DFT results

Crystal & Symmetry & Method & Remark & Mixing enthalpy with respect to Fm-3m PbS and Fm-3m SnS [meV/atom] \\
\hline
SnPb$_3$S$_4$ & Pm-3m, no. 221 & MS2 & doubtful: it includes the strain energy of another functional's geometry & 5.176 \\